We ran r2SCAN+rVV10 on the reaction O-H* + MoF6 → O-MoF5* + HF on hydroxylated rutile SnO2(110) with terminal and bridging OH at 4.7 and 4.7 per nm² respectively (surface cell area 1.29 nm²) (remark: this method missed its lab check on barriers; a lower path may exist; a proton moves first, over the path's highest saddle; sensitive to the slab's thickness) and found that its transition-state energy of a proton's move on adsorption (relative to the separated reactants) is -0.52 eV.